GeSi4C5 in Cm / HSE06@PBE / calculated Eg 2.3 eV
Sr2ZrPbO6 in I4/m / HSE06@PBE / calculated Eg 4.0 eV
Al2AsSb in R3m, -2% biaxial strain parallel to (11-20) / PBE0 / calculated Eg 1.7 eV
Al2PAs in Pm / DFT-PBE / calculated Eg 1.3 eV
InAlN2 in P3m1 / hybrid DFT (HSE06) / calculated Eg 1.6 eV [measured: Al0.5In0.5N (alloy, wurtzite, P63mc): optical gap = 2.56 eV (film, sputtered on sapphire, degenerate n-type 10^20-10^21 cm-3, Burstein-Moss shifted)]
NaInS2 in R-3m, +2.4% biaxial strain parallel to (0001) / hybrid DFT (HSE06) / calculated Eg 2.7 eV [measured: unstrained NaInS2 (R-3m): band gap = 2.3 eV]
Se5S in P1, -1% uniaxial deformation along [001] / GW (G₀W₀@PBE) / calculated Eg 1.8 eV
GeBi2Te4 in R-3m, P = 4.5 GPa / hybrid DFT (HSE06) / calculated Eg 0.6 eV [measured: GeBi2Te4 (R-3m) at ambient pressure: band gap = 0.2 eV (0 K)]
GaAl5Sb6 in Pm / DFT-PBEsol / calculated Eg 0.8 eV
ScGa2Al3N6 in Cm / DFT-PBEsol / calculated Eg 3.1 eV
TaVN2 in P-6, P = 1.5 GPa / DFT (LDA) / calculated Eg 0.0 eV
Sn3S5Se, 2D sheet / HSE06@PBE / calculated Eg 1.9 eV
NaAg4P2 in R-3m / r2SCAN+rVV10 / calculated Eg 0.0 eV
sulphur (S) in P3221 / HSE06@PBE / calculated Eg 2.9 eV [measured: S (native sulfur, Fddd): band gap = 2.6 eV (approximate)]
Zn3SeTe2 in P3m1, +2% biaxial strain in (0001), no Poisson relaxation / HSE06@PBE / calculated Eg 1.4 eV
AlB5N6 in Cm, at 8 GPa / GFN1-xTB (tight binding) / calculated Eg 3.7 eV